Calculated properties

Within r2SCAN, for the best-conducting or the mean polarisation, LiBaIn4 in Pmma, #51 is found to have a lowest plasmon energy (best-conducting or mean polarization) of 10.46 eV.

Within r2SCAN, for the best-conducting or the mean polarisation, Pt2ZnIn2Sn in P-4m2, #115 (wavelength: 633, thickness: 10) is found to have a lowest plasmon energy (best-conducting or mean polarization) of 13.65 eV.

Within r2SCAN, for the best-conducting or the mean polarisation, Ta3N4 in Pm-3m, #221 is found to have a lowest plasmon energy (best-conducting or mean polarization) of 2.11 eV.

Within PBE, for the best-conducting or the mean polarisation, KSrTa2O6 in P4/mmm, #123 (wavelength: 633, thickness: 10) is found to have a lowest plasmon energy (best-conducting or mean polarization) of 1.80 eV.

Within r2SCAN+rVV10, for the best-conducting or the mean polarisation, Ti3O5 in C2/m, #12 is found to have a lowest plasmon energy (best-conducting or mean polarization) of 2.41 eV.

BaAl2Si2 in Cmcm, #63 was studied in r2SCAN, for the best-conducting or the mean polarisation, where its lowest plasmon energy (best-conducting or mean polarization) equals 12.68 eV.

Mg2Al in P-62m, #189 (wavelength: 532, thickness: 10) was studied in PBE, for the best-conducting or the mean polarisation, where its lowest plasmon energy (best-conducting or mean polarization) equals 12.16 eV.

ZrHg3 in Pm-3m, #221 was studied in r2SCAN, for the best-conducting or the mean polarisation, where its lowest plasmon energy (best-conducting or mean polarization) equals 11.78 eV.